1. bare Cu(111) versus methylated amorphous SiO₂ (SiOCH model) with 2.8 Si-CH₃ per nm² and 1.4 OH per nm², initial uptake of Si2Cl6 after the inhibitor butanethiol (100 Pa; a full layer wherever it stays), 10 Pa precursor partial pressure: transition-state theory on optB88-vdW//r2SCAN+rVV10 (no better than guessing on published processes) (remark: r2SCAN+rVV10 missed its lab check on sticking probabilities; first steps on ideal surfaces, not a film's selectivity; one patch of a glass that a learned potential made; the slab may have a lower form; this approach missed its lab check on selectivity) orders of magnitude by which uptake on Cu(111) is faster than on SiOCH at 250 °C -13.3